## transition state for gas-phase ligand exchange between ZrCl4 and BBr3 to give ZrBrCl3 and BBr2Cl, singlet path, step 1 of 2
ωB97X-D3(BJ) results
Zr-Cl bond length (bond that breaks during the reaction): 2.42 Å
Mayer bond index of the Zr-Cl bond that the reaction cleaves: 0.86
B-Br bond length (bond that breaks during the reaction): 1.98 Å
Mayer bond index of the B-Br bond that the reaction cleaves: 1.01
r(Zr–Br) for the bond made in the reaction: 2.88 Å
Mayer bond order of the new Zr–Br bond made by the reaction: 0.40

## hafnium diboride (HfB₂) [P6/mmm, #191], Zn on the B site
DFT-r2SCAN results
Bader charge on Zn: -0.66 e
Zn site moment, m(Zn): 0 μ_B
relaxation volume: 10.1 Å3
minimum Zn-B distance: 1.97 Å

## AlN(10-10) surface with each top-layer Al capped by one NH2 and each top-layer N by one H, band of the Al-N stretch of NH bonded to Al and Mo (mixed with the Mo-N stretch of NH bonded to Al and Mo; one mode per cell) at the reacting site after the step N-H* + MoO2Cl2 → N-MoO2Cl* + HCl, 0.9 nm² cell
DFT-PBEsol results
remark: not checked against measurements; the product may have lower forms
IR intensity per cell with the field normal to the surface: 52 km/mol

## (C, O)-codoped wurtzite Al0.67Sc0.33N (2.08% and 2.08% of anion sites, respectively), stress-free, one quasi-random Al32Sc16CN46O cell, lowest unconstrained path found for polarization reversal in 48 formula units
DFT (LDA) results
remark: not checked against measurements
energy barrier for polarization reversal: 58.2 meV per formula unit

## hexagonal La2O3 [P-3m1], N on O's site, net spin 0 μB at charge +5 and 1 μB at charge +4
DFT-r2SCAN results
remark: an unsure charge correction; the host also self-traps holes; such energies were too low in their lab check
vertical photoionization energy for hole emission from charge state +5: 1.65 eV

## (01-12) InF3, top In atom (originally bonded to 6 F) carrying 2 acnac (the surface has 2 F fewer; acnac = 4-iminopent-2-en-2-olate), 1.17 nm² cell
r²SCAN+rVV10 results
remark: a state may be metastable; crowded by its periodic images
q_Bader(In): 2.18 e
total ligand charge from Bader analysis: -1.05 e
outward relaxation of the In atom: 0.13 Å
minimum In-surface bond length: 2.07 Å
remaining back-bond count of the In atom to the surface: 4

## O segregated to the Σ75 (3 -4 0)/(2 -11 10) asymmetric grain boundary (52.2°) in fcc Ir, lowest arrangement found, 3.61 solute atoms per nm²
PBEsol + SOC + Landauer transport results
remark: the same calculation in r2SCAN missed its lab check on pure metals' clean boundaries; the solute changed the boundary's structure
solute-induced increase in specific grain boundary resistance: 0.089 fΩ m²
specific resistance: 0.701 fΩ m²
average reflection probability R for electrons incident from the (3 -4 0) grain: 57.8 %
average reflection probability R for electrons incident from the (2 -11 10) grain: 57.3 %
area-normalised Landauer conductance, G/A: 0.8213 ×10¹⁵ S/m²

## reaction Rh(EtCp)(cod)(g) + 30 HCOOH(g) → Rh(s) + 45 CO(g) + 51/2 H2(g) + 15 H2O(g), cod: 1,5-cyclooctadiene
RPBE//rev-vdW-DF2 results
remark: this method missed its lab check, putting depositions too far uphill
electronic contribution to the reaction energy: 40.89 eV
reaction Gibbs energy at 200 °C with all gaseous species at partial pressures of 1 bar: -3.98 eV
reaction Gibbs energy at 300 °C with all gaseous species at partial pressures of 1 bar: -11.71 eV
reaction Gibbs energy at 400 °C with all gaseous species at partial pressures of 1 bar: -19.46 eV

## La,F-codoped polar orthorhombic Hf0.5Zr0.5O2 (Pca2₁) with La on 3.12% of cation sites and F on 1.56% of anion sites, stress-free, one quasi-random Zr16Hf15LaO63F cell, lowest unconstrained path found for polarization reversal in 32 formula units
DFT-PBEsol results
remark: not checked against measurements
energy barrier for polarization reversal: 48.0 meV per formula unit

## NiSi [Pnma], interstitial H paired with C sitting off-centre in the Ni vacancy, MnP type structure, 96-site supercell
PBEsol on rescaled r²SCAN geometries results
remark: not checked against measurements; may include binding to the vacancy beside C; the interaction reaches far, so further shells and periodic images may matter; only an order of magnitude, with no vibrational entropy
equilibrium log₁₀[c_pair/(c1 c2)] in dilute solution at 100 °C (c1 and c2 for unpaired atoms, all concentrations per host atom): 12.0
equilibrium log₁₀[c_pair/(c1 c2)] in dilute solution at 400 °C (c1 and c2 for unpaired atoms, all concentrations per host atom): 6.8

## Pt(cod)* + O* → Pt* + cyclo[CH(O)CH2CH2CHCHCH2CH2CH]* on Pt(111), cod: 1,5-cyclooctadiene
r²SCAN+rVV10//rev-vdW-DF2 results
remark: this method puts whole depositions too far uphill
reaction energy relative to isolated adsorbed species, without coadsorbate interactions: 1.30 eV

## rhombohedral LaAlO3, Mn_Al, in its lowest form at each charge
DFT-r2SCAN results
remark: not checked against measurements
transition level ε(+1/0) measured from the VBM: 2.41 eV

## amorphous In-Ga-Zn oxide (In:Ga:Zn = 2:3:1), O atom (bonded to 1 In, 2 Ga and 1 Zn; 2.51 Å from the defect) at an O vacancy (charge +2; the missing O was bonded to 2 In, 1 Ga and 1 Zn; nearest metals In at 2.3 Å, Zn at 2.3 Å, In at 2.9 Å, Ga at 2.9 Å and Ga at 3.4 Å)
DFT-r2SCAN results
remark: such values missed their lab check; a learned potential made the glass
¹⁷O quadrupole coupling constant (C_Q): 2.11 MHz
electric-field-gradient (EFG) asymmetry η: 0.68

## GaAs, As_Ga–Sn_Ga complex, charge 0, spin 1/2, about Cs symmetry, nucleus: Sn with 4 As at 2.57 to 2.61 Å, part of the defect, 4.87 Å from the atom with the most spin
DFT-HSE06 results
remark: rough, as it's sensitive to the k-mesh; the isotropic part lacks core polarization
principal ¹¹⁹Sn hyperfine coupling constant of smallest magnitude: -0.64 MHz
intermediate-magnitude principal value of the ¹¹⁹Sn hyperfine tensor: 6.17 MHz
largest-magnitude ¹¹⁹Sn A-tensor principal component: 7.92 MHz

## bixbyite In2O3 [Ia-3], Si on In's site next to Zn on In's site, charge 0, C1 symmetry, further mode above the host's phonon bands: the 2nd highest of 2, largest on an O with 3 In as neighbours
DFT-r2SCAN results
remark: the structure may be metastable in r2SCAN
ν_harm: 673 cm^-1

## Y,Ge-codoped polar orthorhombic (Pca2_1) HfO2 with Y on 12.5% and Ge on 6.25% of the cation sites and compensating vacancies on 3.12% of the O sites, stress-free, one quasi-random Hf26Y4Ge2O62 cell
DFT (LDA) results
remark: not checked against measurements
Hill average of the bulk modulus, KH: 200 GPa
GH: 86 GPa

## scandium and vanadium co-doped tetragonal-phase HfO2 (P42/nmc), at 6.25% and 6.25% of cation sites, respectively, stress-free, one quasi-random Hf28Sc2V2O64 cell
r²SCAN+rVV10 results
remark: the tetragonal cell is distorted, and is tetragonal only on average; the cell is held, and may deform if free
average Born effective charge of Sc: 4.05 e
average Born effective charge of Hf: 5.30 e
average Born effective charge of V: 5.00 e
average Born effective charge of O: -2.60 e

## reactant complex of the gas-phase protolysis WH2Cp2 + H2O2 → WH(OOH)Cp2 + H2, singlet
PBE0-D3(BJ)//ωB97X-D3(BJ) results
remark: not checked against measurements
H(298 K) − ΣH(free reactants, 298 K): -34.8 kJ mol⁻¹

## amorphous In-Ga-Zn oxide (In:Ga:Zn = 2:1:1), In atom (bonded to 5 O; to 6 O without the defect; 2.31 Å from the defect) at an O vacancy holding one H (charge +1; as H on metal; the missing O was bonded to 3 In; nearest metals In at 1.9 Å, In at 2.1 Å, In at 2.3 Å, In at 3.1 Å and Ga at 3.3 Å)
HSE06 on r²SCAN geometries results
remark: such values missed their lab check, which had only other elements; a learned potential made the glass
¹¹⁵In quadrupolar coupling constant C_Q: 235 MHz

## antipolar orthorhombic (Pbca) HfO2 with Y on 3.12% of the cation sites and V on 3.12% of the cation sites, stress-free, one quasi-random Hf30YVO64 cell
DFT-PBEsol results
remark: not checked against measurements
shortest edge length of the pseudo-cubic unit cell: 4.989 Å
intermediate-length cell edge in the pseudocubic setting: 5.048 Å
largest of the three pseudocubic cell lengths: 5.216 Å

## zircon-type ZrSiO4, V_Si, charge 0, spin 1, about C1 symmetry, nucleus: Zr with 8 O at 1.97 to 2.37 Å, 4.27 Å from the atom with the most spin
DFT-HSE06 results
remark: a lower, rearranged state exists; the state is in doubt; the isotropic part is numerically unsure by about 3 MHz; the isotropic part lacks core polarization
a_iso(⁹¹Zr): -3.53 MHz

## a-GaZnO (Ga:Zn = 2:1), O atom (of those within 4 Å) whose 1s level changes most at an O vacancy holding one H (charge -1; with two electrons trapped on metals)
HSE06 on r²SCAN geometries results
remark: such values missed their lab check; a learned potential made the glass; some sites may ionize in a larger cell; some sites include a lasting rearrangement of the glass
mean absolute ¹⁷O NQCC (C_Q) of 26 oxygen sites: 5.01 MHz
minimum magnitude of the ¹⁷O quadrupolar coupling constant C_Q over 26 sites: 2.39 MHz
¹⁷O C_Q magnitude (max of 26 sites): 6.29 MHz
¹⁷O C_Q magnitude std. dev. (1σ, 26 sites): 1.02 MHz
¹⁷O NMR quadrupolar coupling magnitude abs(C_Q), averaged over the 11 sites with 2 O–Ga and 1 O–Zn bonds each: 5.38 MHz
¹⁷O NMR quadrupolar coupling magnitude abs(C_Q), averaged over the 3 sites with 2 O–Ga and 2 O–Zn bonds each: 3.32 MHz

## α-quartz SiO2(0001) with 9.7 geminal silanols per nm², etch step (*O)SiCl3 + HCl(g) → *OH + SiCl4(g) (HCl breaking the last Si-O back bond; once the site has reacted with 1 HCl), 1.44 nm² cell
RPBE//r²SCAN+rVV10 results
remark: r2SCAN+rVV10 missed its lab check on barriers; a higher saddle may lie on the way
intrinsic activation barrier (referenced to the adsorbed reactants): 2.53 eV
TS energy relative to isolated reactants: 2.54 eV
reverse barrier height measured from the adsorbed product state: 3.50 eV

## gaseous Ru(cyclo[CHCHCHCHN])(Si(OH)3)
r²SCAN-D4//ωB97X-D3(BJ) results
ΔEST (triplet minus singlet): 54.1 kJ mol⁻¹